Simulation summary

With DFT-PBEsol, we obtain for diffusion of the interstitial H along the coincidence interface of RhAl(110) with O-terminated α-quartz SiO2(0001) (commensurate 10:6 interface supercell, rotated 0°, SiO2 strained 0.9%/-1.1%) (remark: the same calculation in r2SCAN missed its lab check; an idealized interface; metastable, as the host can rebuild around the defect) an E_seg relative to the same defect in bulk RhAl (negative = bound) of -1.99 eV.